Computed values

Ga2SeS [Cm], neutral Ga-on-Se antisite (site 2 of 3), 36-atom cell, from the pure elements
functional: HSE06+D3(BJ)
remark: doubtful: it includes the strain energy of another functional's geometry
E_form: 3.61 eV

trigonal Au3CuSn4 [#164], neutral vacancy on the Au sublattice (site 4 of 4), 48-atom cell, from the pure elements
functional: LDA
remark: doubtful: it includes the strain energy of another functional's geometry
E_form: 0.73 eV

monoclinic PbSn4Te5 [#12], neutral Pb self-interstitial, 30-atom cell, from the pure elements
functional: rSCAN
remark: doubtful: it includes the strain energy of another functional's geometry
E_form: 1.93 eV

orthorhombic InAl3P3As [#25], neutral antisite P on the As sublattice, 64-atom cell, from the pure elements
functional: PET-OMat-S (machine-learned potential)
E_form: -0.29 eV

tetragonal YSc3Cu4 [#123], neutral vacancy on the Sc sublattice (site 3 of 3), 32-atom cell, from the pure elements
functional: r2SCAN
E_form: 2.79 eV

W4Mo3CrC8 [Amm2], neutral Mo vacancy (site 3 of 3), 32-atom cell, from the pure elements
functional: r2SCAN
E_form: 6.00 eV

monoclinic Hf2Ni2Si3 [#11], neutral vacancy on the Si sublattice (6-fold site), 28-atom cell, from the pure elements
functional: vdW-DF2
remark: doubtful: it includes the strain energy of another functional's geometry
E_form: 1.59 eV

rhombohedral ScTl2InBr6 [#146], neutral antisite Sc on the Tl sublattice (site 2 of 2), 30-atom cell, from the pure elements
functional: LDA
remark: doubtful: it includes the strain energy of another functional's geometry
E_form: 0.17 eV

tetragonal YScIn2N4 [#139], neutral vacancy on the N sublattice (next to 4 In, 1 Sc and 1 Y), 32-atom cell, from the pure elements
functional: PBEsol
E_form: 1.49 eV

triclinic SnGe4Si [#1], neutral antisite Ge on the Si sublattice (next to 2 Ge and 2 Sn), 24-atom cell, from the pure elements
functional: r2SCAN
E_form: -0.10 eV

tetragonal Zr3Pd4Sb4 [#121], neutral vacancy on the Sb sublattice (site 1 of 2), 33-atom cell, from the pure elements
functional: r²SCAN+D3(BJ)
remark: doubtful: it includes the strain energy of another functional's geometry
E_form: 4.95 eV

V3Al [Fm-3m], neutral V-on-Al antisite, 32-atom cell, V-rich
functional: PBEsol
E_form: -0.53 eV